Crystal & Space group & Case & Theory & Result \\
\hline
RbMnVBr$_6$ & P312 & H$_{i}^{0}$, relative to the pure elements, supercell of 27 atoms & SevenNet-0 (machine-learned potential) & defect formation enthalpy ΔH$_f$ 0.59 eV \\
MgLu3Rh3ZnCu & Pm & - & r²SCAN & DOS within ~0.4 eV of E$_F$ 0.419 states/eV per atom; mixing enthalpy with respect to Amm2 MgLu$_3$Rh$_3$Zn$_2$ and Amm2 MgLu$_3$Rh$_3$Cu$_2$ -4.975 meV/atom \\